DFT results

HSE06-D3(BJ)//r2SCAN+rVV10 run on silanol-terminated alpha-cristobalite SiO2 (101) surface, 4.9 OH nm⁻², all single silanols, etch step (*O)3SiF + HF(g) + H2O(g) → (*O)2SiF2 + *OH + H2O(g) (HF breaking the Si-O back bond, with H2O as the proton's relay), 1.63 nm² supercell (remark: r2SCAN+rVV10 missed its lab check on barriers; a lower path may exist) finished: Ea from the adsorbed state = 1.47 eV, transition-state energy relative to the separated reactants = 0.21 eV, energy barrier of the back reaction from the adsorbed products = 0.49 eV
B2GP-PLYP-D3(BJ)//ωB97X-D3(BJ) run on dissociative electron attachment to gas-phase OsO3F2 yielding OsO2F2⁻ + O (remark: not checked against measurements) finished: minimum energy thermochemically required for the reaction at 0 K = 1.08 eV